Calculated properties

PET-OMat-S (machine-learned potential) predicts that a neutral antimony vacancy defect in gold diantimonide [Pa-3, cubic] (Au-rich case, periodic cell with 24 atoms) has a defect formation energy of 0.83 eV. PBE predicts that a neutral boron vacancy defect in TaWB2 [R-3m, rhombohedral] (relative to the pure elements, supercell of 28 atoms) has a defect formation energy of 0.30 eV. LDA predicts that a neutral In-on-Al antisite in AlInGa2O6 [R3] (40-atom cell, from the pure elements) (remark: doubtful: it includes the strain energy of another functional's geometry) has a defect formation energy of 4.31 eV. SevenNet-0 (machine-learned potential) predicts that a neutral oxygen vacancy defect (next to 3 Ru) in HfRu2IrO8 [Pmmm, orthorhombic] (relative to the pure elements, supercell of 24 atoms) has a defect formation energy of 2.73 eV. LDA gives neutral interstitial oxygen in ordered Mg0.25Zn0.75O [P3m1, trigonal] (relative to the pure elements, supercell of 32 atoms) a defect formation energy of 1.39 eV. r2SCAN gives a neutral tin-on-germanium antisite defect (site 2 of 6) in SnSi2Ge3 [P3m1, trigonal] (relative to the pure elements, supercell of 48 atoms) a defect formation energy of 0.22 eV. PET-OMat-S (machine-learned potential) gives a neutral sulfur vacancy defect (site 7 of 8) in NbW2MoS8 [P3m1, trigonal] (relative to the pure elements, supercell of 36 atoms) (remark: doubtful: it includes the strain energy of another functional's geometry) a defect formation energy of 3.07 eV. PBEsol predicts that a neutral Hf-on-Ta antisite in HfTaSi2 [P4/mmm] (32-atom cell, from the pure elements) has a defect formation energy of -1.12 eV. SevenNet-0 (machine-learned potential) gives the neutral oxygen interstitial in Zr2N [P42/mnm, tetragonal] (Zr-rich case, periodic cell with 24 atoms) a defect formation energy of -4.59 eV. vdW-DF-cx gives a neutral aluminum-on-silicon antisite defect in AlNbCSi [R3m, rhombohedral] (relative to the pure elements, supercell of 28 atoms) (remark: doubtful: it includes the strain energy of another functional's geometry) a defect formation energy of 0.13 eV. r2SCAN gives a neutral niobium vacancy defect in fcc niobium dihydride (Nb-rich case, periodic cell with 48 atoms) a defect formation energy of 1.42 eV. PBEsol predicts that a neutral niobium-on-tungsten antisite defect in NbWMo [P3m1, trigonal] (relative to the pure elements, supercell of 27 atoms) has a defect formation energy of -0.04 eV. PBE predicts that the neutral hydrogen interstitial in ordered Ge0.25Si0.75 [P1, triclinic] (Si-rich case, periodic cell with 24 atoms) (remark: doubtful: it includes the strain energy of another functional's geometry) has a defect formation energy of 1.59 eV. PBEsol gives a neutral Te vacancy (next to 4 Bi and 2 Sb) in a sheet of Bi3SbSe3Te3 (20-atom cell, from the pure elements) a defect formation energy of 1.81 eV. PBE gives a neutral aluminum vacancy defect (site 1 of 3) in ordered In0.4Al0.6As0.8Sb0.2 [Cm, monoclinic] (relative to the pure elements, supercell of 30 atoms) a defect formation energy of 3.49 eV. PET-OMat-S (machine-learned potential) predicts that a neutral beryllium vacancy defect (3-fold site) in BaBe3O4 [P-62c, hexagonal] (relative to the pure elements, supercell of 64 atoms) has a defect formation energy of 7.13 eV. PBEsol predicts that a neutral selenium vacancy defect (site 4 of 4) in ordered Cd0.875Hg0.125Se0.75Te0.25 [Amm2, orthorhombic] (relative to the pure elements, supercell of 32 atoms) has a defect formation energy of 2.68 eV. SevenNet-0 (machine-learned potential) predicts that a neutral selenium vacancy defect (site 1 of 4) in NbW3Se8 [Pmm2, orthorhombic] (relative to the pure elements, supercell of 24 atoms) (remark: doubtful: it includes the strain energy of another functional's geometry) has a defect formation energy of 2.88 eV. PET-OMat-S (machine-learned potential) predicts that a neutral Si vacancy (site 1 of 2) in kyanite (Al2SiO5) [P-1] (32-atom cell, from the pure elements) has a defect formation energy of 14.39 eV. SevenNet-0 (machine-learned potential) gives a neutral Te vacancy (next to 2 Hg and 4 Pb) in Pb3HgSeTe3 [Amm2] (32-atom cell, from the pure elements) a defect formation energy of 0.51 eV. SevenNet-l3i5 (machine-learned potential) gives a neutral sulfur vacancy defect (next to 3 Mo) in ordered Mo0.5W0.5S2 [P-6m2, hexagonal] (relative to the pure elements, supercell of 24 atoms) (remark: doubtful: it includes the strain energy of another functional's geometry) a defect formation energy of 2.57 eV. r2SCAN gives a neutral carbon-on-silicon antisite defect in MoSiC2 [P63mc, hexagonal] (relative to the pure elements, supercell of 32 atoms) (remark: doubtful: it includes the strain energy of another functional's geometry) a defect formation energy of 4.04 eV. PBE predicts that a neutral W vacancy (next to 4 C and 1 N) in W2Cr2CN [P4mm] (24-atom cell, from the pure elements) has a defect formation energy of 2.04 eV. PET-OMat-S+D3(BJ) (machine-learned potential) predicts that neutral interstitial tungsten in ordered WS1.5Te0.5 [P3m1, trigonal] (relative to the pure elements, supercell of 24 atoms) has a defect formation energy of 3.81 eV.